Simulation summary

free-standing (101) slab of tetragonal (P42/nmc) ZrO2 with 5 cation layers, reference cell for hkl: 3.6 × 3.6 × 5.2 Å, adsorbate loading per face: 6 H2O per 45 Å² by r2SCAN+rVV10 (remark: not checked against measurements) → average Bader charge on the cations of cation plane 1, counting inwards from the surface (mean of the two sides) 2.69 e, average Bader charge on the cations of cation plane 2, counting inwards from the surface (mean of the two sides) 2.69 e, average Bader charge on the cations of cation plane 3, counting inwards from the surface (mean of the two sides) 2.69 e
AlMe2Cl adsorbed on GaN(0001), with H on three in four of the top Ga atoms, coverage 0.95 per nm², intact by RPBE-D3//r2SCAN+rVV10 (remark: not checked against measurements; the slab has an unscreened polarization field; counts from the monomer, though the vapour can be largely dimers; a bond of the surface opens) → E_ads (negative for stable adsorption) -1.47 eV